First-principles data

Crystal & Symmetry & System & Theory & Remark & Result \\
\hline
SeOI2 & Pmmn & - & rev-vdW-DF2 & - & calculated energy band gap 1.2 eV \\
CoRh$_{3}$Cu$_{4}$Al$_{8}$ & Imm2 & -0.75% biaxial strain in the (001) plane & GGA-PBEsol & - & atomic volume 13 Å3/atom \\
HfRuNiSi$_{2}$ & Cccm & - & LDA & - & atomic volume 14 Å3/atom \\
C$_{26}$H$_{17}$I$_{2}$NO$_{4}$ & P-1 & - & LDA & - & calculated lowest direct band-gap energy E$_{dir}$ 2.796 eV \\
Sc$_{3}$Ag$_{2}$In & P4/mmm & - & GGA-PBEsol & - & atomic volume 20 Å3/atom \\
Y$_{2}$AsSb & P4/mmm & - & SevenNet-0 (machine-learned potential) & - & softest optical mode frequency at q = 0 (negative if unstable) 57.16 cm^-1 \\
AmOBr & - & sheet & r²SCAN & without LO-TO splitting & top zone-centre optical mode 452 cm^-1 \\
Al₄ZrGeS₁₀ & Amm2, orthorhombic & +0.5% isotropic strain within the (100) plane & r²SCAN & - & lattice parameter a 11.66 Å; b-axis lattice constant 4.798 Å; lattice constant c 11.90 Å; mass density 2.954 g/cm^3; average nearest-neighbor distance 2.373 Å; minimum distance from Ge to its nearest neighbors 2.275 Å \\
CuP$_{2}$WSe$_{6}$ & C2 & - & r²SCAN+rVV10 & doubtful: a missing or small moment may come from starting with too little spin, or none & mass density 5.875 g/cm^3; average nearest-neighbor distance 2.303 Å; lattice parameter a 6.294 Å; b-axis lattice constant 11.10 Å; lattice constant c 6.652 Å; cell angle beta (conventional cell) 107.8 deg \\
Pd$_{6}$Cd & R-3 & on the lattice of Pd6In & HISS & - & density of states within about 0.2 eV of the Fermi energy 0.700 states/eV per atom \\
MgPb3SnTe5 & R3m & - & MACE-MPA-0 (machine-learned potential) & - & heat of formation -0.5 eV/atom \\
BaScSnF & P4/nmm & - & GGA-PBEsol & - & elastic modulus C$_{33}$ 42.71 GPa; elastic modulus C$_{44}$ 23.99 GPa; Poisson's ratio ν$_{H}$ in the Hill approximation 0.281; speed of sound (longitudinal, polycrystalline) 3.687 km/s; shear sound speed (polycrystalline) 2.035 km/s; θ$_{D}$ from the mean sound velocity 225.8 K \\